Task: estimate the PBEsol result for In2AlGaP2Sb2 [Pm] (remark: without LO-TO splitting).
Answer: top zone-centre optical mode 362 cm-1

Task: estimate the HSE06 result for WV4Zr [F-43m] (under an applied pressure of 6 GPa) (remark: without LO-TO splitting).
Answer: top zone-centre optical mode 336 cm-1